DFT results

## NbMoCo (space group P1)
DFT-HSE06 results
density of electronic states g(E) within roughly 0.4 eV on either side of the Fermi level: 0.684 states/eV per atom

## monoclinic lanthanum iridium oxide (La4IrO7) (space group C2/m), at p = 4 GPa
vdW-DF-cx results
density of electronic states g(E) within roughly 0.4 eV on either side of the Fermi level: 0.245 states/eV per atom

## gamma-GeTe (space group Pnma), at 1 GPa
DFT (LDA) results
density of electronic states g(E) within roughly 0.4 eV on either side of the Fermi level: 0.186 states/eV per atom

## trigonal AlBNAs (space group P3m1)
DFT-r2SCAN results
density of electronic states g(E) within roughly 0.4 eV on either side of the Fermi level: 0.164 states/eV per atom